r²SCAN run on Ag1 In1 S5 Zn3 (P1) finished: hole polaron effective mass = 1.4 m0
r²SCAN+rVV10 and r²SCAN run on CaMgP2Se6 (R3) finished: hole polaron effective mass = 1.9 m0
r²SCAN run on S2 Se1 Zn3 (Cc) finished: hole polaron effective mass = 0.86 m0
r²SCAN run on chalcopyrite cadmium silicon diarsenide finished: hole polaron effective mass = 0.22 m0